As measured, undoped Cu2CdSnSe4 (stannite, I-42m) has a band gap of 0.94 eV (300 K, direct, average or recommended value). Au_Cu in stannite copper cadmium tin selenide (1/10 substitution) was studied in HSE06 hybrid DFT, where its theoretical widest gap in the density of states around E_F equals 0.613 eV and its theoretical HOMO-LUMO energy gap ΔE_HL equals 0.613 eV. Pb substituting for Ni in 2H-BaNiO3 [P63/mmc] (1 in 6) was studied in RS-DDH, where its theoretical widest gap in the density of states around E_F equals 3.487 eV and its theoretical HOMO-LUMO energy gap ΔE_HL equals 3.487 eV.